Calculated properties

## gas-phase reaction CH2CCH2 → CH2CCH + H
a collision-limit estimate on PBE0-D3(BJ) with Lindemann falloff results
remark: not checked against measurements
log10 of the upper-bound rate coefficient in s⁻¹ (300 °C, 100 Pa N2 buffer gas): -17.3

## gas-phase reaction AlH(CH3)F → Al(CH3)F + H
a collision-limit estimate on ωB97M(2)//PBE0-D3(BJ) with Lindemann falloff results
remark: not checked against measurements
log10 of the upper-bound rate coefficient in s⁻¹ (300 °C, 100 Pa N2 buffer gas): -16.0

## gas-phase reaction SiBr2 → SiBr + Br
a collision-limit estimate on CCSD(T)//PBE0-D3(BJ) with Lindemann falloff results
remark: not checked against measurements
log10 of the upper-bound rate coefficient in s⁻¹ (300 °C, 100 Pa N2 buffer gas): -22.2

## gas-phase reaction CH2CHC(O)CHCHCCH → CHCCHCHCO + CH2CH
a collision-limit estimate on CCSD(T)//PBE0-D3(BJ) with Lindemann falloff results
remark: not checked against measurements
log10 of the upper-bound rate coefficient in s⁻¹ (300 °C, 100 Pa N2 buffer gas): -13.8